First-principles data

| Formula | Symmetry | Case | Method | Remark | e²Qq/h (¹⁴N) [MHz] |
|---|---|---|---|---|---|
| wurtzite AlN | P63mc | Hf on Al's site next to Ti on Al's site, charge 0, spin 1, about C1 symmetry, nucleus: N with 2 Al at 1.82 to 1.85 Å, 1 Hf at 2.02 Å and 1 Ti at 2.02 Å, 2.02 Å from the atom with the most spin | PBEsol on HSE06 geometries | the sign means little, as η is near 1 | 0.53 |